Relaxed structures from a DFT study of F on O's site next to F on O's site in ZrSiO4 (I41/amd)

They can include metastable forms, forms that only their symmetry keeps from distorting, and reference structures, such as a clean host or a free molecule. Many lattices were held, and may come from another functional. Learned potentials proposed many of the starting structures, and made any amorphous part.

A supercell with the defect (2 F, 118 O, 30 Si and 30 Zr atoms, charge +1, net moment 1 μB), relaxed in HSE06:
180
Lattice="-9.9342 3.3114 -8.982 3.3114 9.9342 8.982 9.9342 -3.3114 -8.982" pbc="T T T"
O -0.019 0.434 -16.797
Si -0.015 1.656 -15.723
O -1.233 1.654 -14.645
O 1.195 1.65 -14.639
Zr -3.313 1.699 -14.224
O 3.294 -0.448 -13.807
O -0.012 3.746 -13.142
Zr -0.005 1.656 -12.727
O -2.1 1.647 -12.308
O 2.08 1.645 -12.303
O -4.524 1.651 -12.306
O 2.086 4.962 -11.646
Zr 6.626 -1.641 -11.244
Si 3.301 1.649 -11.229
Si -3.311 1.662 -11.221
Zr -0.014 4.969 -11.221
O 0.002 0.442 -10.809
O -6.618 2.87 -10.809
O -0.006 2.877 -10.805
O 3.306 0.432 -10.15
O 3.3 2.868 -10.155
O -3.31 2.879 -10.149
O 3.311 7.06 -10.144
Zr 3.299 4.961 -9.763
Si 0 1.66 -9.727
Si 6.624 1.663 -9.736
Zr -3.317 4.97 -9.722
O 5.407 -1.636 -9.323
O 7.842 -1.63 -9.324
O -5.417 4.963 -9.311
O -1.217 5.002 -9.303
O 1.222 4.996 -9.295
O 5.399 4.977 -9.313
O -1.219 1.65 -8.654
O 1.221 1.653 -8.654
O 5.409 1.655 -8.653
O 1.218 8.303 -8.673
Si 6.625 -1.619 -8.252
Zr 3.313 1.627 -8.24
Zr -3.311 1.663 -8.23
Si -6.635 4.965 -8.233
Si -0.003 5.001 -8.217
Zr 3.326 8.297 -8.246
O 3.321 -0.448 -7.816
O 3.367 3.736 -7.834
O -3.341 3.755 -7.82
O -3.345 6.186 -7.819
O 3.343 6.193 -7.816
O 6.623 -0.419 -7.156
O -6.651 3.745 -7.16
O -0.007 3.751 -7.18
O 6.608 3.761 -7.151
O -6.644 6.184 -7.16
O 6.607 6.184 -7.151
O -0.001 6.224 -7.127
Si 3.47 4.958 -6.815
Zr -0.002 8.343 -6.842
Zr -0.002 1.642 -6.733
Zr 6.624 1.673 -6.742
Si -3.377 4.97 -6.737
O -4.537 1.656 -6.318
O -2.104 1.653 -6.329
O 2.106 1.657 -6.33
O 4.534 1.668 -6.31
O 8.713 1.658 -6.321
O 2.049 8.237 -6.301
O -4.51 8.278 -6.315
O -2.058 8.254 -6.304
O 4.5 8.268 -6.321
F 2.143 4.913 -5.824
O -4.601 4.968 -5.67
O 8.723 4.965 -5.663
O -2.204 4.98 -5.636
O 4.522 4.969 -5.617
Si -3.315 1.656 -5.245
Si 3.311 1.67 -5.239
Si 9.929 1.653 -5.24
Zr -0.104 4.868 -5.239
Zr -6.649 4.959 -5.238
Zr 6.66 4.971 -5.233
Si -3.295 8.278 -5.237
Si 3.287 8.256 -5.239
O 0 9.495 -4.86
O 0.005 0.371 -4.812
O 6.621 0.453 -4.815
O 0.012 2.768 -4.847
O 6.625 2.886 -4.815
O -6.635 7.053 -4.82
O 6.616 7.054 -4.82
F -0.051 7.116 -4.651
O 3.316 0.456 -4.156
O -3.32 2.868 -4.16
O 3.286 2.908 -4.174
O 9.929 2.868 -4.16
O 3.267 7.019 -4.175
O -3.296 9.501 -4.165
O 3.299 9.472 -4.159
O -3.306 7.073 -4.147
Zr 9.956 4.967 -3.751
Si 0.005 1.595 -3.746
Si 6.619 1.67 -3.736
Zr -3.329 4.968 -3.748
Si -6.635 8.269 -3.747
Si 6.619 8.273 -3.744
Si -0.008 8.443 -3.662
Zr 3.369 4.961 -3.636
O 1.253 4.971 -3.352
O -5.418 4.962 -3.324
O -1.22 4.967 -3.3
O 5.429 4.969 -3.298
O 7.857 4.972 -3.325
O -1.211 1.632 -2.664
O 1.22 1.628 -2.662
O 5.398 1.674 -2.663
O 7.834 1.66 -2.657
O -5.419 8.278 -2.666
O 1.227 8.32 -2.66
O 5.399 8.264 -2.669
O 7.834 8.275 -2.667
O -1.229 8.338 -2.643
Si 0.031 4.973 -2.262
Zr 3.305 1.64 -2.236
Si 6.657 4.97 -2.231
Zr -3.335 8.282 -2.24
Zr 3.331 8.296 -2.232
O -3.316 3.757 -1.832
O 3.331 3.755 -1.805
O 9.939 3.756 -1.837
O -3.321 6.196 -1.825
O 3.336 6.182 -1.805
O 9.942 6.197 -1.846
O -3.315 10.373 -1.826
O 0.034 3.758 -1.177
O 6.642 3.754 -1.157
O 0.03 6.197 -1.185
O 6.636 6.186 -1.158
O 0.002 10.374 -1.164
Zr -0.002 1.662 -0.762
Si 9.94 4.981 -0.78
Si 3.32 4.969 -0.717
Zr 0.002 8.279 -0.713
Zr 6.632 8.274 -0.749
Si -3.309 11.587 -0.748
O 2.087 1.654 -0.335
O -2.095 8.276 -0.324
O 2.104 8.273 -0.332
O 4.536 8.278 -0.33
O -2.09 4.979 0.321
O 2.098 4.971 0.343
O 4.538 4.965 0.348
O 8.728 4.993 0.31
O -4.529 11.592 0.329
O -2.097 11.585 0.333
Zr 0.001 4.962 0.743
Si -3.313 8.285 0.746
Zr 6.618 4.961 0.754
Si 3.32 8.272 0.75
O -0.007 2.871 1.161
O 0.002 7.06 1.165
O 6.64 7.053 1.174
O 0.005 9.491 1.169
O 3.322 7.051 1.823
O 9.935 7.088 1.799
O 3.317 9.487 1.825
Si 0.01 8.274 2.247
Si 6.632 8.272 2.247
Zr -3.316 11.595 2.248
Zr 3.31 4.957 2.259
O 1.212 4.963 2.664
O 1.223 8.265 3.323
O 5.418 8.274 3.326
O 7.851 8.284 3.323
Zr 3.322 8.258 3.736
O 3.31 6.17 4.158
O 0.003 10.37 4.809
Zr 6.622 8.281 5.239
O 2.101 8.261 5.661
O 4.538 8.259 5.662
Si 3.319 8.271 6.735
O 3.321 9.49 7.814
